Simulation summary

Compound  System  Functional  Remark  Result
a-Al2O3-coated a-SiO2  O atom (bonded to 3 Al at 1.78 to 1.89 Å; 3.0 Å from the defect's centre; 3.1 Å into the amorphous Al2O3 from the interface) at an O vacancy with added 2 H (charge 0; 1.3 Å into the amorphous Al2O3 from the interface) in a stack  r2SCAN ΔSCF on HSE06 geometries  atoms' shifts narrowly missed their lab check; one small model of the interface  O 1s core-level shift with respect to the mean binding energy in the interior of a-Al2O3 without the defect -0.40 eV
HfO2(-111) (monoclinic, hydroxylated, 2.3 terminal OH nm⁻² + 2.3 bridging OH nm⁻²)  O atom (bonded to S, and to Hf of the surface; one of 2 alike) of intact adsorbed MeSO3H, surface coverage 0.76 nm⁻²  PBEsol ΔSCF on r2SCAN+rVV10 geometries  not checked against measurements; at best metastable, as a reacted form is lower  O 1s binding energy minus that of O bonded to S in gaseous CH3SO3H -0.12 eV
amorphous indium zinc oxide with an atomic In:Zn ratio of 2:1  O atom (of a hydroxyl; neighbours In at 2.07 Å (which has 5 O), In at 2.15 Å (6 O); H at 0.989 Å; 0.99 Å from the defect) at interstitial H (charge +1; as a hydroxyl; nearest metals Zn at 2.4 Å, In at 2.6 Å, In at 2.7 Å, In at 2.7 Å and Zn at 3.0 Å)  HSE06 ΔSCF on r2SCAN geometries  a learned potential made the glass; includes a lasting rearrangement of the glass; without the cell's charged background, about 0.2 eV higher per unit of positive charge  O 1s XPS binding energy shift vs. the mean over O atoms in the defect-free film 1.34 eV
pristine W(110)  O atom (bonded to S) of intact adsorbed MeSO3H, surface coverage 0.88 nm⁻²  RPBE ΔSCF on r2SCAN+rVV10 geometries  not checked against measurements; at best metastable, as a reacted form is lower; a charge-transfer final state, so the main line may lie higher  core-level O 1s binding-energy shift (relative to O bonded to S in gaseous MeSO3H, after adding the adsorbate-free surface's work function) -1.09 eV